First-principles data

With r2SCAN+rVV10, we obtain for Ra2TeSe2 in I4/mmm a m_e* in the ab plane of 1.1 mₑ and an electron effective mass along [001] of 0.29 mₑ.
Calculations on tetragonal BaPdAuGe₂ in P4/nmm with r²SCAN yield a Ge 4s PDOS per atom integrated over occupied states of 1.6, an occupied Ge 4s band center relative to the Fermi level of -8.33 eV, a Ge 4p PDOS per atom integrated over occupied states of 3.1 and an occupied Ge 4p band center relative to the Fermi level of -2.75 eV.
With r²SCAN, we obtain for orthorhombic Mn₅Si in Cmmm a Si local moment of -0.05 Bohr magnetons.
With r²SCAN, we obtain for tetragonal BaPd₂In₂ in I4/mmm a CIE 1976 lightness of 83, an a* value of 2, a CIE b* of 18 and a colour coordinate C* (CIELAB) of 19.